Simulation summary

Formula  Space group  Method  Result
C10H6Cl2N2S2  P-1  HSE06+D3(BJ)  calculated direct gap E_g,dir 3.293 eV
Cu4Cd2SiGeS8  Amm2  DFT-PBEsol  hole conductivity effective mass (directional harmonic mean) 0.370 mₑ